Computed values

Ca3BBiO3 (space group P63/mmc, #194); RS-DDH; computed band gap: 2.90 eV
Al2BAs3 (space group Imm2, #44), +1% biaxial strain in the (100) plane, other dimensions held; TM; computed band gap: 0.75 eV
Ti2Ta4CN5 (space group P3m1, #156); LAK; computed band gap: 0.00 eV
ordered CdSnP1.5Sb0.5 (space group C2, #5), +1.5% biaxial strain in the (010) plane; HISS; computed band gap: 1.11 eV
HfNi6Al (space group P4/mmm, #123), on the lattice of HfNi6Sn; HSE; computed band gap: 0.00 eV
SiPb (space group Iba2, #45); HSE12s; computed band gap: 0.00 eV
Nb2V3Fe (space group R-3m, #166), -1.5% biaxial strain in the (0001) plane; LDA; computed band gap: 0.00 eV
SnFe3Ge2 (space group P6/mmm), -1.5% uniaxial strain along [11-20]; PBEsol+DMFT; computed band gap: 0.00 eV